Computed values

[HSE06 at r²SCAN's lattice] θ-alumina (C2/m), Si_Al–Vac_Al pair, C2h center carrying a charge of -2: mean Si–O distance (defect Si to 2 O neighbours) = 1.739 Å
[transition-state theory on r²SCAN+rVV10 with PBEsol's prefactor] W monomer on Rh(110) (remark: this method missed its lab check on barriers; the adatom is metastable, as it's lower once it enters or rearranges the surface; the slab's magnetism may be an artefact): rate constant kex(25 °C) per path for exchange with a surface atom = 680000 s⁻¹, rate constant kex(100 °C) per path for exchange with a surface atom = 1.3e+07 s⁻¹, rate constant kex(250 °C) per path for exchange with a surface atom = 4.1e+08 s⁻¹, rate constant kex(400 °C) per path for exchange with a surface atom = 2.7e+09 s⁻¹
[r²SCAN+rVV10 with HSE06 band edges] ordered GeSe0.25S0.75 (P-1), Y_Ge, ordered alloy, Wyckoff position 2i, coordinated by 3 S at an average distance of 2.44 Å (remark: a further charge may be stable; this method missed its lab check): max. stable charge state q = 1 e, lowest value of q among the stable charge states = 0.00 e
[HISS] interstitial H near the interface of pseudomorphic Si on Si0.75Ge0.25(001), Si0.75Ge0.25 side of interface 1, 4.1 Å in, coordinated by 2 Si when charged +1 and by 1 Si when charged -1 (remark: one site in one model; the same calculation in HSE06 missed its lab check): effective correlation energy U (negative for negative-U behavior), charge state 0 = -0.35 eV
[rev-vdW-DF2//r²SCAN+rVV10] otherwise H-covered Si(001)-2×1 with rebonded SB steps, reaction GeH3Cl(g) → GeH3* + Cl* (dissociative adsorption) at two neighbouring rebonded atoms at a step's foot (bare Si and bare Si), 4.73 nm² cell (remark: r2SCAN+rVV10 missed its lab check on barriers; a lower path may exist): barrier height referenced to the adsorbed state = 0.12 eV, ETS relative to separated reactants = -0.51 eV, reverse activation energy = 2.41 eV, overall activation energy, largest rise from any state to a later one = 0.12 eV
[DD-r²SCAN] gallium nitride (GaN), Li_Ga–Zn_Ga pair, total magnetic moment 1 μB for q = -2 and 0 μB for q = -3 (remark: the pair isn't bound at some charges; such values missed their lab check): vertical optical emission energy, conduction band to defect, charge -2 before capture = 0.63 eV, vertical photoionization energy for electron emission from charge state -3 = 2.05 eV, vertical emission energy for radiative capture of a hole by the defect in charge state -3 = 1.64 eV, E_opt (vertical), hole photoionization to the valence band from charge -2 = 3.06 eV
[PBEsol] zircon (ZrSiO4), interstitial Cu diffusion, path: the lowest for long-range travel along one line, charge +2 (remark: not checked against measurements): diffusion barrier = 0.26 eV, activation volume for migration (positive when the barrier increases with pressure) = 0.6 Å^3
[transition-state theory on r²SCAN+rVV10] non-crystalline SiC hydrogenated to 42 at.% H (cell formula Si40C44H60), reaction Si-C + HCl → Si-Cl + H-C of one molecule with one Si-C bond, one 1.88 Å site chosen for a low transition-state energy, attacked Si having 3 C and 1 Si nearest neighbours, leaving C having 2 H and 2 Si, at angles of 111°, 111° and 112° to the bond (remark: not checked against measurements; the glass is a bond-switching model; no tunnelling or back reaction): log10 of the pre-exponential factor in s⁻¹ at 900 °C, including the zero-point contribution = 12.5
[PBEsol ΔSCF on r²SCAN+rVV10 geometries] surface-hydroxylated m-ZrO2(-111) (4.5 OH_br/nm²), surface O atom (bonded to 3 Zr, and to B of the adsorbate; 1.0 Å below the adsorbate-free surface's top heavy atom) beside the adsorbed product of the step O-H* + BCl3 → O-BCl2* + HCl, surface coverage 0.75 nm⁻² (remark: its lab check passed, but had no case like this; the product may have lower forms): EB(O 1s) (adsorbate-free surface E_vac = 0, calibrated to one experimental line) = 535.74 eV, binding energy offset of the oxygen 1s photoemission peak from the substrate's own peak = 0.91 eV
[r²SCAN ΔSCF on r²SCAN+rVV10 geometries] β-Si3N4(0001) with 6.0 Si-H and 6.0 NH per nm², O atom (bonded to Si of the surface; accepting an H bond from N) of reacted O3 (split into OH (with H from the slab, on Si), O (on Si) and O (on N)), surface coverage 0.67 nm⁻² (remark: not checked against measurements; other products may be lower): initial-state part of the O 1s shift (relative to O bonded to 2 O in gaseous O3) = -9.90 eV
[RPBE//rev-vdW-DF2] reaction Co(CO)3(NO)(g) + 2 SiH2Cl2(g) → CoSi2(s) + 3 CO(g) + NO(g) + 4 HCl(g) (remark: this method missed its lab check, putting depositions too far uphill): ΔEel for the reaction = 5.12 eV, free energy of reaction, ΔGr, at 200 °C and a partial pressure of 1 bar for each gas = 1.78 eV, free energy of reaction, ΔGr, at 300 °C and a partial pressure of 1 bar for each gas = 1.14 eV, free energy of reaction, ΔGr, at 400 °C and a partial pressure of 1 bar for each gas = 0.51 eV
[r²SCAN+rVV10] (Al, H)-codoped Pbcn HfO2 with 6.25% of the cations replaced by Al and 3.12% of the anions by H, fully relaxed, single Hf30Al2O62H2 SQS: cell volume divided by the number of cation sites = 35.89 Å^3
[DD-r²SCAN] cubic Y2O3 (Ia-3), Co on Y's site, on the Y site with 6 O neighbours at a mean 2.28 Å, net spin 3 μB at charge -1 and 2 μB at charge -2, in a metastable form at charge -1 (remark: a lower electronic state was found; the host also self-traps holes; such values missed their lab check): vertical emission energy for radiative capture of a hole by the defect in charge state -2 = 4.32 eV
[LAK on r²SCAN geometries] Ga-Zn-O in the amorphous phase (Ga:Zn at. ratio 1:5), O vacancy holding one H (charge 0; as H on metal; the missing O was bonded to 2 Ga and 1 Zn; nearest metals Ga at 1.9 Å, Ga at 2.1 Å, Zn at 2.5 Å, Zn at 2.8 Å and Zn at 2.8 Å) (remark: not checked against measurements; a learned potential made the glass; it may ionize in a larger cell; this form is never the stable one in HSE06): second-moment width √M2 of the full In, Ga and H ESR hyperfine envelope = 0.5 mT, root-mean-square width of the entire electron spin resonance spectrum arising from indium, gallium and hydrogen hyperfine interactions (neglecting the nucleus that broadens it most) = 0.4 mT, PR_spin (fraction of cell, ≈150 atoms) = 0.052
[PBEsol] rocksalt BaO with 4 Ba replaced by Ca in a supercell of 16 formula units, 1 SQS cell, unstressed, sp. gr. P1, apc ≤ bpc ≤ cpc, monodomain, 0 K, const. strain (remark: the same calculation in r2SCAN+rVV10 missed its lab check; the cell is polar, so this may be a frozen ferroelectric's response): mean zero-frequency dielectric permittivity ε(0) = 40.2, a-axis static dielectric constant = 55.8, εb(0) = 38.7, static permittivity parallel to the c axis = 26.2
[r2SCAN] zinc substituted for silicon at the (131) twin boundary in C54-structured TiSi2, A = 0.73 nm² per solute, unit cell set with c > b > a (remark: not checked against measurements): lowest segregation energy, referenced to a substitutional site in bulk TiSi2 (negative values favour segregation) = -0.57 eV
[HSE06] magnesium oxide (MgO), Ga_Mg–Vac_Mg pair, charge +2, spin 3/2, about C2v symmetry, nucleus: O with 6 Mg at 2.07 to 2.16 Å, 2.93 Å from the atom with the most spin, mean of 4 alike: p-projected spin magnetization within the atom's PAW sphere = 0.029 electrons
[G0W0@ωB97X-D3(BJ)//ωB97X-D3(BJ)] gaseous GeF(OH)3, name: fluorotrihydroxygermane (remark: not checked against measurements): binding energy of occupied level 8 counted down from the HOMO, degenerate levels counted once = 20.3 eV, binding energy of occupied level 9 counted down from the HOMO, degenerate levels counted once = 31.7 eV, binding energy of occupied level 10 counted down from the HOMO, degenerate levels counted once = 32.4 eV, binding energy of occupied level 11 counted down from the HOMO, degenerate levels counted once = 36.5 eV
[LAK on r²SCAN geometries] amorphous In-Ga-Zn oxide (In:Ga:Zn = 2:3:1), 24 In atoms, defect-free, quenched sample 5 (remark: such values missed their lab check, which had only other elements; a learned potential made the glass): mean absolute ¹¹⁵In quadrupolar coupling constant C_Q over all sites = 197 MHz, average magnitude of C_Q(¹¹⁵In) for the 8 In atoms bonded to 5 O = 200 MHz, average magnitude of C_Q(¹¹⁵In) for the 16 In atoms bonded to 6 O = 195 MHz
[optB88-vdW//rev-vdW-DF2] hexagonal MoSi2(10-11) surface reaction Si3H8(ad) + Br(ad) → SiH3SiH2SiH2(ad) + HBr(ad) (Si termination) (remark: the same calculation in rev-vdW-DF2 missed its lab check; the surface itself rearranges): reaction barrier referenced to the separately adsorbed reactants = 1.84 eV
[RPBE on r²SCAN geometries] Na substituting for Mo in amorphous MoN, mean across local environments, one per site (remark: not checked against measurements; a learned potential made the glass; only 2 sites gave a value; sites were chosen for an easy hop of the host's atom): binding energy to a neighboring Mo vacancy (positive = attractive) = 0.97 eV
[r²SCAN+rVV10] gallium-doped ZrO2 in the polar Pca2_1 phase, Ga on 12.5% of cation sites with compensating V_O on 3.12% of O sites, εxx = εyy = -2% referred to the polar phase's (001) plane, this phase's own lowest-energy orientation, one SQS realization, Zr28Ga4O62 (remark: not checked against measurements): excess energy over the monoclinic thin film = 2.1 meV per formula unit
[HSE06] N dangling bond (backed by two Si) with S in place of the N near the interface of nitrided SiO2 on Si(110), at a depth of 0.2 Å in the Si from interface 2 (remark: one site in one model; shallow levels aren't counted): thermodynamically stable charge state across the entire band gap of Si = 0.00 e
[r²SCAN+rVV10//rev-vdW-DF2] adlayer of cod on Al/Cu-terminated η2-CuAl(001) (axes b < c < a), 1.48 nm² cell, cod: 1,5-cyclooctadiene (remark: not checked against measurements; may be too high, as it was run without spin): mean adsorption energy per adsorbate at 0.7 per nm² (negative values mean binding) = -1.39 eV, mean adsorption energy per adsorbate at 1.4 per nm² (negative values mean binding) = -1.36 eV, mean adsorption energy per adsorbate at 2.0 per nm² (negative values mean binding) = -1.31 eV, mean adsorption energy per adsorbate at 2.7 per nm² (negative values mean binding) = -1.19 eV
[ωB97M-V with measured sublimation enthalpies and rev-vdW-DF2's formation energy of the solid] the reaction Ti(N(CH3)2)3Cp(g) + SiH4(g) → TiSi(s) + 3 CH3NCH2(g) + 5/2 C2H4(g) + H2(g) (remark: this method missed its lab check): heat of reaction at 298 K (ΔH) = 3.04 eV
[ωB97X-D3(BJ)] the product complex of the gas-phase protolysis Rh(EtCp)(chd) + CH3OH → Rh(CH3O)(chd) + EtCpH, singlet; EtCpH: 1-ethylcyclopentadiene, chd: 1,3-cyclohexadiene: entropy relative to the separated reactants at 298 K and 1 bar = -161.3 J/(mol K), Hirshfeld partial charge summed over the first reactant's atoms = 0.29 e
[DD-r²SCAN] wurtzite ZnO (P63mc), Co on Zn's site, net spin 4 μB at charge +1 and 3 μB at charge 0: ΔQ in the one-dimensional configuration coordinate diagram (+1/0) = 1.35 amu^½ Å, largest shift in atomic position between the relaxed +1 and 0 charge states = 0.12 Å
[r²SCAN on r²SCAN+rVV10 geometries] adsorbate-free Ir(111), surface Ir atom (bonded to 9 Ir, and to O of the adsorbate; 0.1 Å above the adsorbate-free surface's top heavy atom; one of 3 alike) beside intact adsorbed Ti(OiPr)4, surface coverage 0.63 nm⁻²: ground-state Bader charge of Ir = 0.05 e, QTAIM charge of Ir in the presence of the core hole, including the hole's charge = -0.10 e
[r²SCAN-D4//ωB97X-D3(BJ)] gas-phase ion-pair formation e⁻ + YCp2(SH) → YCp2⁺ + SH⁻ + e⁻ (remark: not checked against measurements): thermochemical reaction threshold ΔE(0 K) = 6.78 eV
[r²SCAN + T-matrix] 3C-SiC (F-43m), Sn on C's site, neutral (remark: not checked against measurements): lowest frequency of resonant phonon scattering, identified from phase shifts, sharp or broad = 4.0 THz
[LAK with a full core hole on r²SCAN geometries] amorphous InGaZnO4 quenched at 3 K/ps, O atom (of a hydroxyl; neighbours Ga at 1.88 Å (which has 4 O), In at 2.18 Å (6 O); H at 0.997 Å; 1.0 Å from the defect) at interstitial H (charge +1; as a hydroxyl; nearest metals Ga at 2.3 Å, In at 2.5 Å, In at 2.8 Å, In at 3.1 Å and Zn at 3.2 Å) (remark: such values missed their lab check; a learned potential made the glass): ΔE_onset (O K-edge XAS, relative to the same atom without the defect) = 1.71 eV, ΔE_centroid (O K-edge XAS, relative to the same atom without the defect) = 1.25 eV
[ωB97M-V/SMD//B3LYP-D4] fifth transition state in the aqueous cleavage of the Ge-N bond of GeF3-NH2 (a cluster model of the oxidised surface of a nitride of Ge) by water, 3 further explicit waters, in pure water, associative path; at this point: Ge-N breaks and H transfer: Wiberg bond order between the central Ge and the leaving N = 0.08, IAO atomic charge at the Ge centre = 1.84 e, IAO atomic charge on the departing N atom = -0.85 e